Simulation summary

With hybrid DFT (HSE06), we obtain for vanadium at the hafnium position in hafnon (hafnium orthosilicate) (charge 0, spin 1/2, about D2d symmetry, nucleus: Hf with 8 O at 2.11 to 2.27 Å, 3.58 Å from the atom with the most spin, mean of 4 alike) (remark: hardly checked against measurements for such a metal; the isotropic part lacks core polarization) a hafnium-177 hyperfine interaction tensor eigenvalue closest to zero of 0.99 MHz, a hafnium-177 hyperfine interaction tensor eigenvalue with the middle absolute value of 1.33 MHz and a principal component of A(¹⁷⁷Hf) with the largest absolute value of 1.59 MHz.